Simulation summary

1. Ti4Mo3 (R-3m, No. 166): EAM (force field) lowest optical phonon at the zone centre (negative if imaginary) 134.6 cm⁻¹